Relaxed structures from a DFT study of a free-standing (110) film of 10 cation layers cut from rock salt (Fm-3m) AlN; 2×2 cell, with 2 H2O taken up on each face per 46 Å² cell

They can include metastable forms, forms that only their symmetry keeps from distorting, and reference structures, such as a clean host or a free molecule. Many lattices were held, and may come from another functional. Learned potentials proposed many of the starting structures, and made any amorphous part.

A film (40 Al, 8 H, 40 N and 4 O atoms), relaxed in r2SCAN+rVV10:
92
Lattice="5.6991 0 0 0 8.0598 0 0 0 30.7" pbc="T T F"
H 3.064 1.178 6.998
H 3.063 2.847 6.996
H 5.492 5.207 6.998
H 5.492 6.876 6.996
N 3.076 2.013 7.57
N 5.479 6.042 7.571
Al 1.568 2.013 8.929
Al 1.288 6.043 8.929
N 1.428 4.028 8.976
N 1.428 8.058 8.977
Al 4.228 2.014 9.066
O 4.277 4.028 9.126
Al 4.327 6.044 9.066
O 4.277 8.058 9.125
Al 0.044 0.02 10.311
N 0.001 2.014 10.275
Al 0.045 4.007 10.311
Al 2.811 4.05 10.311
N 2.854 6.043 10.275
Al 2.812 8.037 10.312
N 2.867 2.014 10.392
N 5.687 6.043 10.392
Al 1.444 2.014 11.799
Al 4.265 2.014 11.815
N 1.428 4.029 11.799
N 4.277 4.029 11.801
Al 1.411 6.043 11.799
Al 4.29 6.044 11.815
N 1.428 8.059 11.802
N 4.277 8.059 11.799
Al 5.697 -0.001 13.204
N 0.006 2.014 13.193
N 2.85 2.014 13.221
Al 2.855 4.029 13.204
Al 5.699 4.029 13.204
N 0.004 6.044 13.221
N 2.849 6.044 13.193
Al 2.856 8.058 13.204
Al 1.43 2.014 14.641
Al 4.273 2.014 14.646
N 1.427 4.029 14.637
N 4.277 4.029 14.647
Al 1.425 6.044 14.642
Al 4.279 6.044 14.646
N 1.427 8.059 14.645
N 4.277 8.059 14.64
Al 2.854 -0.001 16.059
N 0.002 2.014 16.054
N 2.852 2.014 16.063
Al 0.005 4.029 16.055
Al 2.849 4.029 16.059
N 0.002 6.044 16.061
N 2.852 6.044 16.056
Al 0 8.059 16.055
N 1.43 -0.001 17.508
N 4.275 -0.001 17.48
Al 1.424 2.014 17.497
Al 4.279 2.015 17.497
N 1.429 4.029 17.48
N 4.273 4.029 17.508
Al 1.423 6.045 17.497
Al 4.281 6.044 17.497
Al 2.869 0 18.902
Al 5.689 0 18.886
N 0.002 2.014 18.899
N 2.852 2.014 18.901
Al 0.015 4.029 18.886
Al 2.836 4.029 18.902
N 0.002 6.044 18.902
N 2.852 6.044 18.899
N 4.291 0 20.309
N 1.413 4.029 20.308
N 1.426 0 20.426
Al 1.469 1.992 20.39
Al 4.235 2.037 20.39
N 4.279 4.029 20.426
Al 4.236 6.022 20.389
Al 1.469 6.067 20.389
Al 5.652 0 21.635
O 0.003 2.014 21.575
Al 0.052 4.03 21.635
O 0.003 6.044 21.576
N 2.852 2.014 21.725
N 2.852 6.044 21.724
Al 2.993 -0.001 21.772
Al 2.712 4.029 21.772
N 4.5 0 23.131
N 1.204 4.029 23.13
H 4.487 0.834 23.704
H 1.217 3.195 23.704
H 1.217 4.864 23.704
H 4.488 7.225 23.704

A film (40 Al, 8 H, 40 N and 4 O atoms), relaxed in r2SCAN+rVV10:
92
Lattice="5.6991 0 0 0 8.0598 0 0 0 30.8" pbc="T T F"
H 0.007 1.348 7.014
H 2.857 6.697 7.007
H 0.007 3.008 7.187
H 2.856 5.039 7.197
N 0.007 2.119 7.672
N 2.857 5.932 7.673
N 1.433 0.001 9.113
N 4.282 -0.001 9.112
Al 1.333 1.895 9.091
Al 4.382 1.892 9.09
Al 1.532 6.172 9.09
Al 4.182 6.169 9.09
O 1.434 4.018 9.17
O 4.282 4.021 9.171
N 2.858 2.048 10.341
N 0.008 6.004 10.332
Al 2.858 0.035 10.384
Al 0.008 4.042 10.41
Al 2.857 4.01 10.411
Al 0.008 8.024 10.383
N 0.008 2.046 10.483
N 2.857 6.006 10.48
Al 1.415 2.014 11.891
Al 4.3 2.014 11.891
N 1.433 4.028 11.882
N 4.282 4.028 11.884
Al 1.451 6.04 11.891
Al 4.264 6.04 11.891
N 1.433 8.056 11.891
N 4.283 8.056 11.889
N 0.008 2.014 13.308
N 2.857 2.013 13.274
Al 0.009 4.028 13.29
Al 2.857 4.027 13.291
N 0.008 6.041 13.273
N 2.857 6.041 13.308
Al 0.007 8.057 13.286
Al 2.858 8.057 13.287
Al 1.43 2.012 14.728
Al 4.284 2.011 14.728
N 1.433 4.028 14.723
N 4.282 4.028 14.73
Al 1.436 6.043 14.728
Al 4.278 6.044 14.728
N 1.433 8.057 14.733
N 4.282 8.057 14.725
N 0.008 2.013 16.148
N 2.858 2.013 16.141
Al 0.011 4.027 16.142
Al 2.855 4.028 16.146
N 0.008 6.042 16.138
N 2.858 6.042 16.15
Al 0.005 8.058 16.142
Al 2.86 8.057 16.146
Al 1.429 2.012 17.584
Al 4.288 2.013 17.584
N 1.435 4.028 17.566
N 4.28 4.028 17.594
Al 1.431 6.043 17.584
Al 4.286 6.042 17.583
N 1.436 8.057 17.595
N 4.281 8.058 17.567
N 0.009 2.013 18.989
N 2.859 2.013 18.986
Al 0.022 4.028 18.973
Al 2.843 4.028 18.989
N 0.009 6.043 18.986
N 2.859 6.043 18.988
Al 2.875 8.058 18.989
Al 5.696 8.058 18.974
N 1.419 4.028 20.396
N 4.298 8.058 20.396
Al 1.475 1.991 20.477
Al 4.242 2.035 20.477
N 4.285 4.028 20.513
Al 4.242 6.021 20.477
Al 1.476 6.065 20.477
N 1.432 8.058 20.514
O 0.009 2.013 21.663
Al 0.059 4.028 21.722
O 0.009 6.043 21.662
Al 5.658 8.058 21.723
N 2.859 2.013 21.811
N 2.859 6.043 21.812
Al 2.718 4.028 21.859
Al 3 8.058 21.86
N 1.21 4.028 23.218
N 4.507 8.058 23.219
H 4.494 0.833 23.792
H 1.223 3.194 23.792
H 1.223 4.863 23.791
H 4.493 7.223 23.793

A film (40 Al, 8 H, 40 N and 4 O atoms), relaxed in r2SCAN+rVV10:
92
Lattice="5.6991 0 0 0 8.0598 0 0 0 30.9" pbc="T T F"
H 0.007 2.68 7.027
H 2.856 5.391 7.022
H 0.007 1.02 7.202
H 2.857 7.049 7.208
N 0.006 1.91 7.686
N 2.856 6.157 7.687
Al 1.331 2.139 9.104
Al 4.379 2.137 9.104
N 1.43 4.031 9.126
N 4.279 4.03 9.127
Al 1.53 5.921 9.104
Al 4.18 5.92 9.104
O 1.43 0.006 9.185
O 4.279 0.009 9.184
N 0.005 6.084 10.347
Al 2.855 0.019 10.424
N 2.854 1.981 10.353
Al 2.854 3.995 10.398
Al 0.006 4.066 10.397
Al 0.005 8.047 10.424
N 0.006 1.983 10.497
N 2.855 6.082 10.495
N 1.429 0.002 11.898
N 4.279 0.002 11.895
Al 1.412 2.015 11.905
Al 4.297 2.015 11.905
N 1.429 4.033 11.902
N 4.279 4.032 11.905
Al 1.448 6.049 11.905
Al 4.261 6.049 11.905
Al 0.003 0.001 13.304
Al 2.854 0.003 13.304
N 0.004 2.016 13.322
N 2.854 2.016 13.288
Al 0.005 4.032 13.301
Al 2.852 4.032 13.301
N 0.004 6.048 13.287
N 2.854 6.048 13.321
N 1.428 0.002 14.745
N 4.278 0.002 14.736
Al 1.425 2.018 14.743
Al 4.281 2.018 14.742
N 1.428 4.031 14.739
N 4.278 4.031 14.748
Al 1.431 6.046 14.743
Al 4.275 6.046 14.743
Al 0 0.001 16.157
Al 2.856 0.001 16.157
N 0.003 2.016 16.164
N 2.853 2.016 16.155
Al 0.006 4.032 16.157
Al 2.85 4.033 16.157
N 0.003 6.047 16.151
N 2.853 6.047 16.161
N 1.429 0.003 17.612
N 4.278 0.003 17.577
Al 1.427 2.016 17.596
Al 4.279 2.018 17.596
N 1.428 4.03 17.578
N 4.279 4.031 17.612
Al 1.429 6.047 17.599
Al 4.277 6.047 17.599
Al 2.872 0.005 18.996
Al 5.685 0.003 18.993
N 0.005 2.014 19.004
N 2.854 2.018 19.001
Al 0.022 4.029 18.996
Al 2.836 4.03 18.994
N 0.005 6.049 18.994
N 2.854 6.046 18.997
N 4.276 0.037 20.405
N 1.427 3.998 20.403
Al 1.431 2.002 20.476
Al 4.281 2.033 20.475
N 4.287 3.996 20.546
Al 4.281 6.01 20.502
Al 1.432 6.08 20.502
N 1.437 0.039 20.552
O 0.007 2.001 21.715
O 2.858 2.044 21.714
Al 2.755 4.135 21.795
Al 0.104 4.169 21.796
N 2.856 6.033 21.774
N 0.006 6.056 21.772
Al 2.954 7.917 21.797
Al 5.604 7.952 21.795
N 4.269 0.112 23.212
N 1.42 3.925 23.214
H 4.263 1.005 23.69
H 1.413 3.036 23.698
H 1.424 4.695 23.873
H 4.273 7.407 23.878

A film (40 Al, 8 H, 40 N and 4 O atoms), relaxed in r2SCAN+rVV10:
92
Lattice="5.6991 0 0 0 8.0598 0 0 0 31.1" pbc="T T F"
H 5.656 2.52 7.016
H 5.414 5.202 7.199
H 5.424 6.868 7.198
N 5.683 1.899 7.815
N 5.447 6.034 7.777
H 1.134 0.217 8.29
Al 4.406 1.938 9.138
Al 1.266 2.329 9.089
Al 1.237 5.961 9.149
N 1.433 4.135 9.242
N 1.416 7.845 9.172
O 4.276 4.098 9.346
Al 4.304 6.033 9.278
O 4.279 8.013 9.338
N 2.841 2.004 10.321
Al 2.81 0.006 10.462
Al 2.834 4.048 10.501
N 2.861 6.061 10.541
N 5.698 2.011 10.577
Al 5.695 4.057 10.584
N 5.667 6.045 10.636
Al 0.017 8.044 10.562
N 1.43 0.014 11.971
N 4.271 0.026 12.003
Al 1.406 2.015 11.983
Al 4.288 2.015 11.995
N 1.425 4.018 12.012
N 4.263 4.01 12.007
Al 1.428 6.046 11.993
Al 4.26 6.058 12.016
Al 2.851 0.009 13.391
Al 5.691 0.006 13.413
N 0.001 2.015 13.42
N 2.842 2.013 13.374
Al 2.846 4.025 13.4
Al 5.695 4.029 13.419
N 2.843 6.051 13.403
N 5.697 6.051 13.421
N 1.422 0.003 14.84
N 4.269 0.004 14.839
Al 1.417 2.017 14.837
Al 4.275 2.016 14.836
N 1.423 4.032 14.845
N 4.269 4.031 14.838
Al 1.42 6.049 14.842
Al 4.271 6.049 14.842
N 2.843 2.015 16.247
Al 2.849 0.001 16.254
Al 5.691 0.002 16.264
N 5.697 2.016 16.257
Al 2.846 4.034 16.253
Al 5.695 4.034 16.263
N 2.843 6.05 16.254
N 5.696 6.049 16.27
N 1.416 0 17.721
N 4.273 0.001 17.678
Al 1.418 2.01 17.696
Al 4.269 2.014 17.678
N 1.417 4.035 17.695
N 4.27 4.035 17.679
Al 1.424 6.055 17.707
Al 4.265 6.052 17.687
Al 2.861 0.001 19.1
Al 5.678 0.001 19.117
N 2.835 1.995 19.086
N 5.697 2.003 19.087
Al 0.001 4.032 19.107
Al 2.833 4.042 19.081
N 0.003 6.06 19.131
N 2.844 6.072 19.093
Al 4.267 2.044 20.513
N 4.238 4.031 20.463
Al 4.287 6.03 20.537
N 4.269 8.057 20.52
Al 1.404 2.035 20.595
N 1.432 4.047 20.557
Al 1.38 6.052 20.636
N 1.411 8.051 20.775
O 2.846 2.083 21.749
Al 2.873 4.02 21.82
O 2.849 6 21.759
N 0.004 2.121 21.857
N 5.686 5.831 21.928
Al 5.535 0.316 22.009
Al 5.505 3.947 21.952
Al 2.976 7.987 21.959
H 5.403 6.262 22.81
N 4.015 4.019 23.322
N 4.251 7.946 23.282
H 3.981 3.187 23.899
H 3.992 4.853 23.901
H 4.224 0.504 24.084

A film (40 Al, 8 H, 40 N and 4 O atoms), relaxed in r2SCAN+rVV10:
92
Lattice="5.6991 0 0 0 8.0598 0 0 0 31" pbc="T T F"
H 0.051 1.409 6.993
H 2.572 5.228 7.113
H 2.555 6.885 7.128
N 0.019 2.097 7.737
N 2.594 6.052 7.703
H 4.54 3.819 8.195
Al 4.44 1.689 9.018
Al 1.282 2.09 9.067
N 4.316 4.236 9.1
Al 4.079 6.117 9.07
Al 1.449 6.044 9.209
N 4.269 7.942 9.166
O 1.419 4.067 9.262
O 1.406 7.97 9.276
N 2.856 2.014 10.238
Al 2.885 3.992 10.414
Al 2.847 0.004 10.453
N 5.697 2.009 10.509
Al 5.677 4.055 10.468
N 0.024 6.03 10.5
N 2.826 6.015 10.548
Al 5.684 7.987 10.484
N 1.43 0.011 11.938
N 4.267 0.002 11.937
Al 1.391 2.004 11.929
Al 4.3 2.003 11.913
N 1.424 3.991 11.932
N 4.265 4.002 11.895
Al 1.434 6.022 11.947
Al 4.26 6.032 11.919
N 2.851 2.005 13.301
Al 0.002 4.013 13.336
Al 2.843 4.011 13.322
N 2.848 6.029 13.348
N 5.694 6.03 13.334
Al 2.848 8.053 13.333
Al 5.697 8.051 13.343
N 5.693 2.004 13.352
Al 1.418 2.003 14.77
Al 4.275 2.002 14.761
N 1.423 4.016 14.772
N 4.272 4.016 14.756
Al 1.425 6.031 14.776
Al 4.269 6.031 14.765
N 1.423 8.048 14.779
N 4.272 8.047 14.768
N 2.846 2.001 16.175
N 5.698 2.002 16.186
Al 2.848 4.019 16.18
Al 5.696 4.019 16.188
N 2.846 6.033 16.187
N 5.698 6.033 16.194
Al 2.852 8.046 16.187
Al 5.693 8.047 16.193
Al 1.421 1.995 17.625
Al 4.273 1.999 17.607
N 1.42 4.02 17.623
N 4.273 4.02 17.605
Al 1.428 6.039 17.637
Al 4.267 6.036 17.614
N 4.276 8.046 17.606
N 1.419 8.044 17.652
N 0.001 1.988 19.016
N 2.839 1.981 19.015
Al 0.005 4.017 19.035
Al 2.837 4.028 19.009
N 2.848 6.057 19.023
Al 2.865 8.045 19.029
Al 5.682 8.046 19.045
N 0.007 6.045 19.058
Al 4.272 2.029 20.442
N 4.243 4.016 20.39
N 4.274 8.042 20.448
Al 1.409 2.019 20.525
N 1.437 4.032 20.485
Al 4.292 6.015 20.464
Al 1.385 6.036 20.565
N 1.416 8.035 20.704
O 2.852 2.069 21.678
Al 2.879 4.005 21.748
O 2.855 5.984 21.688
N 0.009 2.106 21.785
Al 5.54 0.3 21.937
Al 5.511 3.932 21.878
N 5.691 5.816 21.856
Al 2.981 7.97 21.888
H 5.41 6.246 22.738
N 4.022 4.005 23.25
N 4.257 7.931 23.211
H 3.988 3.173 23.827
H 3.999 4.839 23.828
H 4.23 0.497 24.007

A film (40 Al, 8 H, 40 N and 4 O atoms), relaxed in r2SCAN+rVV10:
92
Lattice="5.6991 0 0 0 8.0598 0 0 0 31" pbc="T T F"
H 0.049 6.63 7.015
H 2.576 2.809 7.133
H 2.56 1.152 7.152
N 2.598 1.987 7.725
N 0.019 5.944 7.761
H 4.542 4.223 8.217
Al 4.441 6.351 9.043
Al 4.083 1.924 9.094
N 4.317 3.806 9.123
Al 1.283 5.957 9.09
N 4.27 0.099 9.191
Al 1.452 1.997 9.23
O 1.407 0.069 9.296
O 1.421 3.974 9.284
N 2.857 6.028 10.262
Al 2.886 4.05 10.436
Al 5.686 0.055 10.507
N 0.026 2.012 10.521
Al 5.679 3.986 10.49
N 0 6.034 10.533
Al 2.848 8.038 10.476
N 2.827 2.026 10.57
Al 4.262 2.01 11.942
N 4.267 4.04 11.917
Al 4.302 6.039 11.937
Al 1.436 2.021 11.968
N 1.426 4.052 11.954
Al 1.393 6.039 11.951
N 1.431 8.032 11.957
N 4.269 8.041 11.963
Al 2.845 4.034 13.344
N 2.853 6.039 13.323
N 2.85 2.014 13.371
N 5.696 2.014 13.353
Al 0.003 4.031 13.358
N 5.694 6.04 13.378
Al 0.001 8.053 13.365
Al 2.848 8.05 13.355
Al 1.426 2.012 14.793
Al 4.272 2.013 14.789
N 1.425 4.029 14.794
N 4.273 4.029 14.778
Al 1.421 6.041 14.791
Al 4.276 6.041 14.79
N 1.424 8.054 14.789
N 4.273 8.055 14.803
N 2.85 2.011 16.211
N 5.698 2.012 16.204
Al 2.852 4.028 16.202
Al 5.697 4.028 16.21
N 2.85 6.043 16.197
N 5.698 6.043 16.221
Al 0.002 8.056 16.214
Al 2.847 8.056 16.208
Al 1.426 2.008 17.636
Al 4.274 2.005 17.644
N 1.423 4.03 17.646
N 4.276 4.03 17.625
Al 1.429 6.045 17.64
N 1.422 8.054 17.624
Al 4.272 6.048 17.654
N 4.279 8.053 17.676
N 2.858 1.988 19.042
N 5.695 1.996 19.038
Al 2.862 4.036 19.03
N 2.852 6.067 19.042
Al 2.82 8.054 19.048
Al 5.689 4.026 19.057
N 5.693 6.056 19.082
Al 0.029 8.054 19.063
N 4.255 4.042 20.428
Al 4.275 1.993 20.523
Al 1.414 2.07 20.493
N 1.453 4.027 20.478
Al 1.406 6.002 20.509
N 1.427 8.049 20.467
Al 4.314 6.066 20.563
N 4.284 8.043 20.737
O 2.835 2.085 21.703
O 2.847 5.99 21.713
N 5.697 2.115 21.809
Al 2.878 4.014 21.768
Al 5.51 3.94 21.905
N 0.045 5.821 21.876
Al 2.711 7.971 21.909
Al 0.169 0.307 21.958
H 0.27 6.238 22.781
N 1.447 7.959 23.239
N 4.024 4.004 23.273
H 3.985 3.17 23.847
H 4.003 4.827 23.864
H 1.477 0.585 23.985
